[PBEsol] MgZrH3 (Cmcm): mean atomic volume = 10.3 A^3/atom
[PBE] RuZr2NbN4 (Cmmm): density of states within about 0.2 eV of the Fermi energy = 0.721 states/eV per atom
[MACE-MPA-0 (machine-learned potential)] Co2ReGa (Fm-3m): wavenumber of the lowest-lying optical phonon at the Brillouin zone centre (negative if imaginary) = 109.0 cm^-1
[LDA] NaAg3S2 (Fd-3m): calculated minimum vertical band gap = 1.021 eV